## Na6OBr4 (R-3c)
r²SCAN results
formation energy from the elements: -1.66 eV/atom

## La5Zn4Sn (P4/mmm)
r²SCAN results
formation energy from the elements: -0.42 eV/atom

## PdScAs (P-62m)
r²SCAN results
formation energy from the elements: -1.20 eV/atom

## TiAlCuS4 (Imma)
r²SCAN results
formation energy from the elements: -1.19 eV/atom

## DyH3 (P-3c1)
r²SCAN results
formation energy from the elements: -0.73 eV/atom

## C18H10Br2N2O4 (P21/c)
r2SCAN+rVV10 results
formation energy from the elements: -0.14 eV/atom

## pyrite-type CdS2
r²SCAN results
formation energy from the elements: -0.49 eV/atom

## Fe3O2(BO3) (Pnma)
r2SCAN+U results
formation energy from the elements: -1.91 eV/atom

## La2Pd4CuGe3 (P-4m2)
r²SCAN results
formation energy from the elements: -0.80 eV/atom

## NH4LuCl4 (C2/c)
r2SCAN+rVV10 results
formation energy from the elements: -1.47 eV/atom

## Pd3BaP2 (C2/m)
r²SCAN results
formation energy from the elements: -0.78 eV/atom

## Bi2PmLi3S6 (C2/m)
r²SCAN results
formation energy from the elements: -1.25 eV/atom